Compound; Space group; Theory; Remark; Energy of mixing ΔE_mix (reference states: BaLaAgS3 and BaLaNaS3, both in space group Cmcm) [meV atom⁻¹]
Ba2La2NaAgS6; Amm2; AM05; doubtful: it includes the strain energy of another functional's geometry; 0.001